compound	space group	system	method	remark	result	measured
Li4BaN2	I41/amd	-	DFT-PBEsol	-	harmonic average of the effective mass of holes over crystal directions 2.015 m0	-
BiHfBaNaO6	P4/nmm	-	DFT-PBE	doubtful	harmonic average of the effective mass of holes over crystal directions 1.435 m0	-
AlInN2	P-6m2	-	DFT-r2SCAN	-	harmonic average of the effective mass of holes over crystal directions 0.602 m0	-
Sr2HfPbO6	Pmm2	-	LAK	doubtful	harmonic average of the effective mass of holes over crystal directions 0.968 m0	-
Al2LuLaO6	R32	(0001)-plane biaxial strain: +1.2%	DFT-r2SCAN	-	harmonic average of the effective mass of holes over crystal directions 0.954 m0; strain energy 4.244 meV/atom; mean in-plane normal stress in the tension-positive convention 5.773 GPa	-
Na2Si2O5	P4/mmm	-	AM05	doubtful	harmonic average of the effective mass of holes over crystal directions 1.126 m0	-
Al3Ga3As5Sb	Cm	-	DFT-PBE	-	harmonic average of the effective mass of holes over crystal directions 0.120 m0	-
Cd3Br4Cl2	P-1	(100)-plane biaxial strain: -3.6%	r2SCAN+D3(BJ)	doubtful	harmonic average of the effective mass of holes over crystal directions 1.197 m0	-
CsCl-type TlBr	Pm-3m	using the TlI cell parameters	PW91	-	harmonic average of the effective mass of holes over crystal directions 0.479 m0	unstrained TlBr (cubic, Pm-3m): hole mass 0.7 m_e (polaron)
GeSi2N4	Pm	(100) plane strained biaxially by -2.4%, remaining dimensions unchanged	GFN1-xTB (tight binding)	-	harmonic average of the effective mass of holes over crystal directions 2.033 m0; strain energy 17.82 meV/atom; mean in-plane normal stress in the tension-positive convention -10.58 GPa	-
ZrGeO4	I-4m2	-	DFT-PBEsol	doubtful	harmonic average of the effective mass of holes over crystal directions 5.158 m0	-
Ga2S2Te	I41md	-	DFT (LDA)	doubtful	harmonic average of the effective mass of holes over crystal directions 0.471 m0	-
MnCl2	-	sheet, on the lattice of MgCl2	DFT-PBE	-	harmonic average of the effective mass of holes over crystal directions 1.112 m0; max. atomic spin moment ms 4.457 μ_B	-
SnSiGe2O8	P-1	+1% biaxial strain in the (001) plane, other dimensions held	DFT-PBE	-	harmonic average of the effective mass of holes over crystal directions 1.441 m0; strain energy 2.657 meV/atom; mean in-plane normal stress in the tension-positive convention 4.509 GPa	-
PbRbI2Br	Pmmm	at 6 GPa	DFT-r2SCAN	-	harmonic average of the effective mass of holes over crystal directions 0.256 m0	-
vacancy-ordered double perovskite SnCs2Cl6	Fm-3m	(001) plane strained biaxially by +2.4%, remaining dimensions unchanged	vdW-DF-cx	doubtful	harmonic average of the effective mass of holes over crystal directions 1.855 m0	-
ilmenite-type TaLiO3	-	-	DFT-r2SCAN	-	harmonic average of the effective mass of holes over crystal directions 1.808 m0	-
Pb3ZrTi2O9	Pm	+1.6% biaxial strain in the (010) plane	PBE+U	doubtful	harmonic average of the effective mass of holes over crystal directions 0.640 m0	-
HgZnBr4	-	2D sheet, +1.2% equibiaxial in-plane strain	SCAN	-	harmonic average of the effective mass of holes over crystal directions 0.814 m0; strain energy 1.360 meV/atom; average in-plane stress σ2D (+ tensile, − compressive) 0.553 N/m	-
PbCaO2	Pmma	-	DFT-PBEsol	-	harmonic average of the effective mass of holes over crystal directions 0.323 m0; Hill-averaged shear modulus GH 19.83 GPa; Young's modulus (Voigt–Reuss–Hill average) 54.01 GPa; Poisson's ratio from the Hill-averaged bulk and shear moduli 0.362; speed of sound (longitudinal, polycrystalline) 3.545 km s⁻¹	-
ScAlN2	R-3m	-1% biaxial strain in the (11-20) plane	TPSS	-	harmonic average of the effective mass of holes over crystal directions 0.473 m0	-
Mo3WS4Te4	Pm	-	DFT-PBE	-	harmonic average of the effective mass of holes over crystal directions 1.245 m0	-
Ga2InScO6	R3	(0001) plane strained biaxially by +3%, remaining dimensions unchanged	DFT-PBE	-	harmonic average of the effective mass of holes over crystal directions 2.477 m0; mean in-plane normal stress in the tension-positive convention 11.45 GPa	-
SnSi3Ge4	P-4m2	+1.6% strain along the [001] axis, no transverse cell relaxation	DFT-PBE	doubtful: the gap is so narrow that the bands may be inverted	harmonic average of the effective mass of holes over crystal directions 0.061 m0	-
PbCdSSe	Cm	-	DFT-PBE	-	harmonic average of the effective mass of holes over crystal directions 0.713 m0	-
AlIn2N3	P-3m1	+2.4% strain along the [11-20] axis, no transverse cell relaxation	DFT-PBE	doubtful	harmonic average of the effective mass of holes over crystal directions 0.636 m0	-
In4GeO8	C2/m	-	DFT (LDA)	doubtful	harmonic average of the effective mass of holes over crystal directions 4.245 m0	-
GeSi2O6	C222	-	DFT-PBE	doubtful	harmonic average of the effective mass of holes over crystal directions 2.853 m0	-
TiSiO4	I-4	-	DFT-PBEsol	doubtful	harmonic average of the effective mass of holes over crystal directions 1.634 m0	-
AlB3N2P2	P-6m2	-	vdW-DF-cx	-	harmonic average of the effective mass of holes over crystal directions 0.215 m0	-
calcite-type ScBO3	-	-	DFT-PBE	-	harmonic average of the effective mass of holes over crystal directions 1.711 m0	-
Pb2MgSr2O7	P-421m	-	DFT-r2SCAN	doubtful	harmonic average of the effective mass of holes over crystal directions 1.330 m0	-